the gas-phase ion-pair formation e⁻ + GaMe3(NHMe2) → GaMe2(NHMe2)⁺ + CH3⁻ + e⁻; CCSD(T)//ωB97X-D3(BJ) (remark: not checked against measurements); thermodynamic energy threshold E_thr at 0 K 8.09 eV
amorphous In-Ga oxide (In:Ga = 1:5), Ga atom (bonded to 4 O; 2.93 Å from the defect) at an O vacancy (charge +2; the missing O was bonded to 3 Ga; nearest metals Ga at 2.2 Å, Ga at 2.6 Å, Ga at 2.9 Å, Ga at 3.1 Å and Ga at 3.1 Å); r2SCAN meta-GGA (remark: such values missed their lab check; a learned potential made the glass; the sign means little, as η is near 1); C_Q(⁷¹Ga) 12.4 MHz; asymmetry ηQ of the quadrupole coupling tensor 0.99
Pca2₁ HfO2 with Sr on 6.25% and Mo on 6.25% of the cation sites, fully relaxed Hf28Sr2Mo2O64 supercell, one special quasi-random structure; HSE06 hybrid DFT; εr^S (static, mean) 26.5; static dielectric tensor component ε11 at fixed strain, with 1 along the long axis a 20.3; static relative permittivity εr along the b axis at constant strain 28.1; static relative permittivity εr along the polar c-axis at constant strain 31.2
OH-terminated α-cristobalite SiO2(101) with 4.9 OH nm⁻² as single silanols, reaction In-O-H* + AlMe3 → In-O-AlMe2* + CH4 (next cycle's ligand exchange; following O-H* + InMe3 → O-InMe2* + CH4 and then O-InMe2* + H2O → O-InMe(OH)* + CH4 and then O-InMe(OH)* + H2O → O-In(OH)2* + CH4; the grafted In is bonded to one O and one OH of the surface), in-plane supercell area of 1.63 nm²; r2SCAN+rVV10 (remark: this method missed its lab check on barriers; the barrier counts from a state in which a bond has already changed; the starting surface has a lower form); ΔE‡ relative to separated reactants -1.28 eV; reverse barrier from an intermediate 1.44 eV